First-principles data

bare TiC(100), reaction HfCl4 → HfCl3* + Cl*, 1.21 nm² cell by rev-vdW-DF2//r²SCAN+rVV10 (remark: r2SCAN+rVV10 missed its lab check on barriers) → energy barrier with respect to the adsorbed state 1.62 eV, ETS − E(separated reactants) -0.94 eV